Simulation summary

Crystal & System & Method & Remark & Rise of the HF (at 139.16 fs) [Å] & Rise of the HF (at 165.68 fs) [Å] \\
\hline
β-Si3N4(0001) with 6.0 NH2 and 6.0 NH per nm², then modified (added HF: 1.3 per nm²) & recoil ejection of HF from the surface, kick along the outward normal to the group HF as a whole, which has no covalent bonds to the surface and whose F lies 0.94 Å below the highest atom, 1.50 nm² cell at 0 K, one trajectory after a recoil of 1.511 eV & r2SCAN molecular dynamics & may be off, as the trajectory didn't conserve energy well & 3.52 & 4.00 \\